DFT results

| Compound | Space group | System | Theory | Result |
|---|---|---|---|---|
| FePdSi₄ | R3̄m | -1.5% equibiaxial strain in (0001) | r²SCAN | mean density of states in a window of roughly ±0.2 eV centred on E_F 0.279 states/eV per atom; E(ε) − E(0) 6.559 meV atom⁻¹; mean biaxial stress (tension positive) -5.083 GPa |
| Y2Sc3N5 | R-3m | -4.5% biaxial strain in the (0001) plane, other dimensions held | GGA-PBE | E(ε) − E(0) 80.55 meV atom⁻¹; mean biaxial stress (tension positive) -24.36 GPa |
| ScSbSe₂Te | R3m | - | PBE+D3(BJ) | cell volume per atom 26.2 Å^3/atom |
| PdAuBi₈ | C222 | -2% equibiaxial strain in (100) | r²SCAN | a 6.814 Å; unit-cell edge length b 12.60 Å; c-axis length 6.688 Å; volumetric mass density 11.42 g/cm^3; mean nearest-neighbour (NN) spacing 2.937 Å; minimum distance from Au to its nearest neighbors 2.996 Å |